Calculated properties

According to DFT-LDA, orthorhombic zinc silicon nitride (remark: doubtful) has a direction-averaged hole mass m_h (harmonic mean) of 1.207 m_0.

At the SCAN level, In3GaP2As2 (Cm) (+1.6% biaxial strain in the (010) plane, other dimensions held) shows a calculated energy band gap of 0.0 eV.

At the PBE+U level, a sheet of chromium sulfide bromide (CrSBr) (ε_yy = +2.4%, other strain components zero, y in-plane and ⊥ shortest lattice vector) shows a maximum local spin moment of 2.987 μ_B.

According to DFT (PBE), Cr₂Br₅ (C2/c, no. 15) (remark: doubtful: the gap is so narrow that the bands may be inverted) has a conduction-band effective mass of 1.12 m_0.